First-principles data

monoclinic arsenic(III) telluride, under uniaxial strain of -1.5% in the [001] direction by HSE06+D3(BJ) → calculated direct gap Eg,dir 0.771 eV, ΔE vs. the undeformed cell 0.940 meV atom⁻¹, axial stress under uniaxial loading (tensile positive) -0.722 GPa; vs experiment: unstrained As2Te3 (monoclinic, C2/m): band gap = 1.0 eV (0 K)
Cd3BeSTe3 (R3m) by B3LYP → calculated direct gap Eg,dir 1.550 eV